Simulation summary

According to r²SCAN+rVV10, an inhibitor layer of 3-hexyne (bound by hexyne → C6H9* + ½ H2) on bare Cu(111) (1.48 nm² cell, 0.7 molecules per nm²) has a mean length of the C-Cu bonds to the surface of 2.14 Å, a mean Bader charge of a molecule's largest adsorbed fragment of -0.51 e and a change in the cell's dipole moment from the uninhibited surface (positive if its positive end points outward) of 0.58 e Å.
At the DFT (PBEsol) level, a single Ru adatom on the Nb(110) surface (remark: the same calculation in r2SCAN+rVV10 missed its lab check on metal adatoms) shows an adsorption energy from the free atom (negative if bound) of -7.144 eV.
According to r²SCAN-D4/SMD//B3LYP-D4, OH⁻-induced rupture of the Si–C bond of Si(OH)3-CH2SiH3 (a molecular model of SiC or SiCO) in aqueous media (1 M etchant, 4 more waters treated explicitly, associative channel) (remark: this method missed its lab check; the change with temperature is unreliable; B3LYP-D4 and ωB97M-V disagree, so the saddle may be misplaced) has a log10 of the Eyring rate per bond in s⁻¹ (80 °C, 1 mol/L of etchant) of -3.1.
At the DFT (r2SCAN) level, Si on Al's site in Al7BN8 in Cm (an ordered alloy, on the 4b site with 4 N neighbours at a mean 1.88 Å) (remark: this charge state isn't settled) shows a distance from the Si atom to its nearest neighbour, N (charge -1) of 1.74 Å and a displacement of the Si atom from the lattice site (charge -1) of 0.04 Å.
At the optB88-vdW//rev-vdW-DF2 level, the dissociation of adsorbed MoO2Br2 into adsorbed MoO2Br and Br on C2H5-precovered Mo(110) (3.6 C2H5 per nm²) (surface cell area 1.12 nm²) (remark: the same calculation in rev-vdW-DF2 missed its lab check on clean surfaces' barriers; the layer rearranges into a higher form than its reference, and a lower one may exist; the barrier may be too high, as the path starts above the reactants' lowest state; the saddle has no imaginary mode on a rigid slab) shows an activation barrier from the adsorbed reactant of 0.80 eV.
At the LAK with a full core hole on r²SCAN geometries level, an O atom (neighbours Ga at 1.84 Å (which has 4 O), Zn at 1.94 Å (4 O), In at 2.08 Å (5 O); 3.46 Å from the defect) at an O vacancy (charge +2; the missing O was bonded to 3 In and 1 Zn; nearest metals Zn at 2.1 Å, In at 2.5 Å, In at 2.8 Å, In at 2.9 Å and Zn at 3.2 Å) in amorphous In-Ga-Zn-O (In:Ga:Zn = 5:1:3) (broadening = 1 eV, energy calibrated to expt. ZnO peak) (remark: not checked against measurements; a learned potential made the glass; includes a lasting rearrangement of the glass) shows a peak cross-section of the O K-edge absorption (1st of 2 peaks) of 1.14 Mb and a peak cross-section of the O K-edge absorption (2nd of 2 peaks) of 0.37 Mb.
At the transition-state theory on HSE06-D3(BJ)//r²SCAN+rVV10 with a CCSD(T) cluster correction level, the etch step (*O)GeF3 + HCl(g) → *OH + GeClF3(g) (HCl breaking the last Ge-O back bond; once the site has reacted with 2 HF; Ge in place of the reacting Si atom; the site also has a dative bond to *OH) on hydroxylated α-cristobalite SiO2(101) (4.9 OH/nm², single silanols) (1.63 nm² surface cell) (remark: r2SCAN+rVV10 missed its lab check on barriers) shows a log10 of the rate of crossing the barrier in s⁻¹ (from the gas at 1 Torr, per free site, 25 °C) of -12.5, a log10 of the rate of crossing the barrier in s⁻¹ (from the gas at 1 Torr, per free site, 250 °C) of -6.1, a log10 of the rate of crossing the barrier in s⁻¹ (from the gas at 1 Torr, per free site, 600 °C) of -2.5, a log10 of the rate constant of crossing the barrier in s⁻¹ (from the adsorbed state, 25 °C) of -8.9, a log10 of the rate constant of crossing the barrier in s⁻¹ (from the adsorbed state, 250 °C) of 0.1 and a log10 of the rate constant of crossing the barrier in s⁻¹ (from the adsorbed state, 600 °C) of 4.9.
According to r²SCAN with a full core hole, an O atom (of a hydroxyl; neighbours Ga at 1.88 Å (which has 4 O), Ga at 2.12 Å (5 O), In at 2.39 Å (6 O); H at 0.999 Å; 1.0 Å from the defect) at interstitial H (charge +1; as a hydroxyl; nearest metals Ga at 2.3 Å, Ga at 2.3 Å, Ga at 2.5 Å, Ga at 2.9 Å and In at 3.2 Å) in a-InGaO (In:Ga = 1:1) (broadening = 1 eV, energy calibrated to expt. ZnO peak) (remark: such values missed their lab check; a learned potential made the glass) has an onset of the O K-edge absorption (where the cross-section reaches 0.25 Mb) of 533.83 eV, a centroid of the O K-edge absorption (over 528 to 548 eV) of 539.79 eV, a peak energy of the O K-edge absorption (1st of 3 peaks) of 535.4 eV, a peak energy of the O K-edge absorption (2nd of 3 peaks) of 538.0 eV and a peak energy of the O K-edge absorption (3rd of 3 peaks) of 540.1 eV.
At the HSE06-D3(BJ)//r²SCAN+rVV10 with a ωB97M-V cluster correction level, the etch step (*Si)3Si(NH2) + HF(g) → (*Si)2SiF(NH2) + *SiH (HF breaking the Si-Si back bond) on (111)-oriented silicon in which every top surface atom carries one H atom (1.15 nm² surface cell) (remark: r2SCAN+rVV10 missed its lab check on barriers) shows an activation barrier (from the adsorbed state) of 2.14 eV, a transition-state energy (relative to the separated reactants) of 1.68 eV and a reverse barrier of 2.12 eV.
At the r²SCAN+rVV10 level, tetrakis(ethylmethylamido)hafnium adsorbed on a full inhibitor layer of ethanol (bound by EtOH → C2H5O* + ½ H2; 6.7 per nm²), less one molecule per cell, on bare W(110) (1.48 nm² cell) (remark: the reference layer relaxed to a lower form) shows a shortest distance from the molecule's N to an inhibitor's H of 2.65 Å, a height of the precursor's Hf above the undisturbed layer's top heavy atom of 3.7 Å and a net Bader charge of the adsorbed molecule of 0.01 e.
At the B2GP-PLYP-D3(BJ)//ωB97X-D3(BJ) level, the gas-phase negative-ion formation process SiN + e⁻ → N + Si⁻ (parent molecule: silicon mononitride) (remark: not checked against measurements) shows a thermochemical threshold energy at 0 K of 3.02 eV.
According to DFT (r2SCAN), wurtzite GaN alloyed with Sc at 8.33% of the cation sites ((0001) film, +1% biaxial strain, one Ga44Sc4N48 SQS, single-domain) (remark: not checked against measurements) has an elastic constant C11 of 321 GPa, an elastic constant C12 of 121 GPa, an elastic constant C13 of 100 GPa, an elastic constant C33 of 330 GPa and an elastic constant C44 of 93 GPa.
According to PBE0-D3(BJ)//ωB97X-D3(BJ), the gas-phase dissociative electron attachment e⁻ + GeMe3(NEt2) → GeMe3 + NEt2⁻ (remark: not checked against measurements) has a thermochemical threshold energy at 0 K of 2.44 eV.
At the PBE0-D3(BJ) on r²SCAN+rVV10 geometries level, the reaction Si-O + NH3 → Si-NH2 + H-O of one molecule with one Si-O bond in MgSiO3 in non-crystalline form (at one 1.56 Å bond picked for a low transition state and for a low product, with the attacked Si bonded to 4 O, and the leaving O to 1 Si and 1 Mg at an angle of 135° to the bond) (remark: the same calculation in r2SCAN+rVV10 missed its lab check on reaction energies; a learned potential made the glass; other bonds change too; the search is unsure in glasses with a metal; the attacked bond doesn't fully break) shows a reaction energy (from the free gas and the empty glass, negative if favourable) of -0.23 eV.
At the transition-state theory on rev-vdW-DF2//r²SCAN+rVV10 level, the reaction Ru(dmbd)(CO)3 → Ru(CO)3* + dmbd* (Ru(dmbd)(CO)3 = tricarbonyl(2,3-dimethylbutadiene)ruthenium) on clean (100) surface of TiN (1.16 nm² slab cell, gas phase at 10 Pa) (remark: this method missed its lab check on sticking probabilities; from a constrained structure, not a true saddle; with estimated vibrations) shows a Arrhenius activation energy of the reaction from the adsorbed state (250 °C) of 0.76 eV, a log10 of the rate constant of the reaction from the adsorbed state in s⁻¹ (250 °C) of 5.8, a log10 of the reverse rate constant in s⁻¹ (250 °C) of -5.0 and a log10 of the reaction probability per collision (250 °C) of -2.9.
At the HSE06 on r²SCAN geometries level, an O atom (bonded to 2 In and 1 Ga; 3.65 Å from the defect) at interstitial H (charge +1; as a hydroxyl; nearest metals In at 2.3 Å, Ga at 2.4 Å, In at 2.5 Å, Ga at 2.6 Å and Ga at 2.9 Å) in am-InGaZnO4 (remark: such values missed their lab check; a learned potential made the glass) shows a quadrupole coupling C_Q of ¹⁷O of 4.36 MHz.
According to rev-vdW-DF2 on r²SCAN+rVV10 geometries, one He atom in fluorine-doped silicate glass (SiOF) with 7 at% F (Si36F8O68 supercell) (site of lowest insertion energy in one supercell, nearest atom of the unperturbed glass 3.12 Å from its center, tightest contact He–O 3.14 Å) (remark: not checked against measurements; the glass is a bond-switching model) has a solution energy (from the free gas, negative if bound) of -0.05 eV.
According to B2GP-PLYP-D3(BJ)//ωB97X-D3(BJ), the gas-phase dissociative electron attachment e⁻ + SiOClBr → SiOCl⁻ + Br (remark: not checked against measurements) has a thermochemical threshold energy at 0 K of 0.48 eV.
At the RPBE//r²SCAN+rVV10 level, HfI4 adsorbed on bare cubic TaN(100), distorted (1.54 nm² cell) (remark: not checked against measurements; a structure isn't fully relaxed; its electronic state is in doubt; the ideal slab's distortion is peculiar to this cell) shows a molecular adsorption energy (negative if bound) of -1.67 eV.
At the hybrid DFT (HSE06) level, interstitial oxygen near the interface between amorphous HfO2 and the underlying amorphous InGaZnO4 (at a depth of 3.9 Å in amorphous HfO2 from interface 1, bonded to 3 Hf + 1 O for q = +2 and to 3 Hf for q = -2) (remark: one site in one model; a metastable level; the glass itself may hold the carrier; includes a wider rearrangement of the stack; the defect moves or rebonds away from this site; not converged with the cell's size; its depth differs with its charge; this method missed its lab check; includes rebonding) shows a mass-weighted displacement ΔQ between the charge states (-1/-2) of 44.5 amu^½ Å.
At the rev-vdW-DF2 level, monolayer MoSe2 capped with one MoSSe layer (Se-Mo-S, S facing up) in AbA CaC stacking order (sites labeled bottom to top, uppercase for anions and lowercase for cations, strained to the same lattice parameter) (remark: not checked against measurements) shows a valence band maximum relative to the vacuum above of -6.038 eV and a conduction band minimum relative to the vacuum above of -4.830 eV.
At the PBEsol on rescaled r²SCAN geometries level, a freestanding 0.74 nm thick membrane with (100) surface orientation, made of RhAl in Pm-3m, cubic (5 atomic layers, Al-terminated on both sides, T = 300 K, transport along [011]) (remark: not checked against measurements; functionals differ widely on its moments) shows a ballistic conductance per width of 7.04 G₀/nm, a ballistic conductance per cross-sectional area of 0.734 ×10¹⁵ S/m², a ratio to the bulk's ballistic conductance per area of 1.74 and a ratio to the bulk's conductivity (at the same constant relaxation time) of 0.916.
At the r²SCAN + SOC + Boltzmann transport with a constant mean free path level, LaRhIn2 in Cmcm (r2SCAN structure, axes a < c < b) (remark: not checked against measurements) shows a transverse orbital magnetoresistance Δρ/ρ (averaged over three axes, with field times mean free path at 100 T nm) of 2.1 %, a transverse orbital magnetoresistance Δρ/ρ (averaged over three axes, with field times mean free path at 1000 T nm) of 46 %, a longitudinal orbital magnetoresistance Δρ/ρ (averaged over three axes, with field times mean free path at 100 T nm) of 0.68 % and a longitudinal orbital magnetoresistance Δρ/ρ (averaged over three axes, with field times mean free path at 1000 T nm) of 18 %.
According to HSE06 on r²SCAN+rVV10 geometries, (Gd, Si)-codoped ZrO2 in the antipolar Pbca structure (12.5% and 6.25% cation substitution, respectively, with compensating vacancies at 3.12% of O sites) (cell and ions relaxed to zero stress, single Zr26Gd4Si2O62 SQS cell) (remark: not checked against measurements; the polar phase is strongly distorted) has an energy relative to the polar Pca21 phase of 3.4 meV per formula unit.
At the hybrid DFT (HSE06) level, C on N's site next to C on Si's site in β-Si3N4 in P63/m (charge 0, spin 1/2, on the N site with 3 Si at a mean 1.73 Å, about Cs symmetry, nucleus: Si with 3 N at 1.72 to 1.75 Å and 1 C at 1.86 Å, 1.86 Å from the atom with the most spin) (remark: the isotropic part lacks core polarization) shows a principal ²⁹Si hyperfine value (smallest in size) of 37.7 MHz, a principal ²⁹Si hyperfine value (middle in size) of 41.6 MHz and a principal ²⁹Si hyperfine value (largest in size) of 44.0 MHz.
At the harmonic transition-state theory on RPBE//rev-vdW-DF2 level, Cl atom transfer from adsorbed WCl2 to the Si-terminated (112) surface of tetragonal WSi2, leaving WCl* shows a log10 of the forward rate constant in s⁻¹ (200 °C) of 12.8, a log10 of the forward rate constant in s⁻¹ (300 °C) of 12.7, a log10 of the forward rate constant in s⁻¹ (400 °C) of 12.7 and a log10 of the backward rate constant in s⁻¹ (300 °C, per site at unit coverages) of 7.6.
At the ωB97M-V/SMD//B3LYP-D4 with no outer waters level, [PbCl3]- in aqueous media (trigonal pyramidal, S = 0) shows a Wiberg bond order from Pb to Cl of 0.57.
At the PBEsol + Boltzmann transport with a constant relaxation time level, Ca5Si3 in I4/mcm, tetragonal (after r2SCAN structural relaxation) (remark: the same calculation in r2SCAN missed its lab check on Hall coefficients for a constant mean free path; the structure isn't fully relaxed; the mean Hall coefficient's sign depends on the scattering that is assumed) shows an ordinary weak-field Hall coefficient at 295 K (negative if electron-like) (field along a) of -54.3 ×10⁻¹⁰ m³/C, an ordinary weak-field Hall coefficient at 295 K (negative if electron-like) (field along c) of -107 ×10⁻¹⁰ m³/C and an ordinary weak-field Hall coefficient at 295 K (negative if electron-like) (averaged over directions) of -71.9 ×10⁻¹⁰ m³/C.
At the transition-state theory on rev-vdW-DF2//r²SCAN+rVV10 (no better than guessing on published processes) level, the initial uptake of MoO2Cl2 after the inhibitor butyl(dimethylamino)dimethylsilane (100 Pa; a layer with a one-molecule gap in each cell wherever it stays) on bare Mo(110) surface relative to amorphous SiO2 with 4.1 OH nm⁻² (P_prec = 10 Pa) (remark: this method missed its lab check on sticking probabilities; first steps on ideal surfaces, not a film's selectivity; one patch of a glass that a learned potential made; the slab has a lower form; this approach missed its lab check on selectivity; uptake on Mo(110) is rough; uptake on SiO2 may be too high) shows a log10 of the uptake rate on Mo(110) over that on SiO2 (250 °C) of 6.5 and a log10 of the uptake rate on Mo(110) over that on SiO2 (400 °C) of 6.1.
At the LAK on r²SCAN geometries level, an O atom (bonded to 4 In; 3.10 Å from the defect) at an O vacancy holding two H (charge +2; as one H on metal and a hydroxyl; the missing O was bonded to 4 In and 1 Zn; nearest metals Zn at 2.0 Å, In at 2.3 Å, In at 2.6 Å, In at 2.7 Å and In at 2.8 Å) in a-InZnO (In:Zn = 5:1) (remark: such values missed their lab check; a learned potential made the glass) shows a quadrupole coupling C_Q of ¹⁷O of -3.98 MHz.
At the hybrid DFT (HSE06) level, chlorine interstitial defect in amorphous In-Ga-Zn oxide of metal composition In:Ga:Zn = 2:2:1 (site where the -1 charge state is a chloride anion, Cl coordinated to three In atoms at 2.61, 2.62 and 2.90 Å, E_F at the conduction band edge, with respect to 1/2 Cl2) (remark: a learned potential made the glass; not checked against measurements; one site in one model) shows a formation energy (charge -1) of -0.48 eV.
At the ωB97X-D3(BJ) level, gaseous MoO2Cl(NH2) (name: amidochlorodioxomolybdenum) shows a largest N-Mo-O angle of 109 degrees and a O-Mo-O angle of 110 degrees.